Simulation summary

r2SCAN meta-GGA run on Σ39 (752)[-111] symmetric tilt grain boundary in bcc W (remark: not checked against measurements) finished: separation energy per unit area with respect to the crystal's relaxed free surfaces = 4.85 J/m2, energy per unit area to cleave the defect-free crystal along the boundary planes = 7.58 J/m2